| Crystal | Space group | System | Functional | Result |
|---|---|---|---|---|
| Ga₅InAs₂Sb₄ | P3m1 | S_As defect (next to 4 Ga), 1 in every 6 substituted | r²SCAN | lattice parameter a 4.304 angstrom; unit-cell edge length c 20.89 angstrom; average distance from the dopant site to its 4 nearest neighbors 2.581 angstrom; volume change per atom 0.298 % |
| Sr2ZrTiO6 | I4/m | N substituting for O (6-fold site), 1 in 18 | r²SCAN | lattice parameter a 5.652 angstrom; unit-cell edge length c 8.168 angstrom; average distance from the dopant site to its 2 nearest neighbors 2.074 angstrom; volume change per atom 0.710 % |
| CdMgTe₂ | R3m | - | PBE | lattice parameter a 4.646 angstrom; unit-cell edge length c 22.68 angstrom |
| delafossite RhCuO₂ | - | Pd_Rh defect, dopant: Pd, 14.3% | PBEsol | lattice parameter a 3.082 angstrom; unit-cell edge length c 16.98 angstrom; average distance from the dopant site to its 6 nearest neighbors 2.097 angstrom; volume change per atom 0.896 % |
| InScN₂ | R3m | - | PBEsol | lattice parameter a 3.486 angstrom; unit-cell edge length c 16.87 angstrom; crystal density 5.271 g/cm3; mean nearest-neighbour (NN) spacing 2.102 angstrom; avg. distance from Sc to its 4 NNs 2.096 angstrom |
| NbScC₂ | R3̄m | - | PBE | lattice parameter a 3.202 angstrom; unit-cell edge length c 15.92 angstrom; crystal density 5.705 g/cm3; mean nearest-neighbour (NN) spacing 2.255 angstrom; closest atom–atom distance 2.233 angstrom |
| Zr10Al3Sb3 | P-62m | Zn substituting for Al, 1 in 6 | PBE | lattice parameter a 8.366 angstrom; unit-cell edge length c 5.729 angstrom; average distance from the dopant site to its 11 nearest neighbors 3.040 angstrom; volume change per atom -0.225 % |
| GeSi₁₁ | Cm | - | r²SCAN | lattice parameter a 14.34 angstrom; unit-cell edge length b 3.844 angstrom; unit-cell edge length c 9.197 angstrom |
| AlCuNb₂ | Pmmm | - | PBEsol | lattice parameter a 2.823 angstrom; unit-cell edge length b 3.991 angstrom; unit-cell edge length c 5.485 angstrom |
| TiHfS₂Se₂ | P3m1 | Te_S defect (next to 3 Hf), 1 in every 8 substituted | rVV10 | lattice parameter a 3.652 angstrom; unit-cell edge length c 12.15 angstrom; average distance from the dopant site to its 3 nearest neighbors 2.888 angstrom; volume change per atom 2.849 % |
| Mo₄S₇Se | P3m1 | N_S defect (site 5 of 7), dopant: N, 14.3% | PBE+D3(BJ) | lattice parameter a 3.135 angstrom; unit-cell edge length c 23.68 angstrom; average distance from the dopant site to its 3 nearest neighbors 2.046 angstrom; volume change per atom -4.403 % |
| TaSi₂ | - | slab cut parallel to the (0001) plane, thickness ≈ 9 Å | PBEsol | lattice parameter a 4.769 angstrom; unit-cell edge length b 8.261 angstrom; mean nearest-neighbour (NN) spacing 2.578 angstrom; distance between the outermost atomic planes 6.717 angstrom |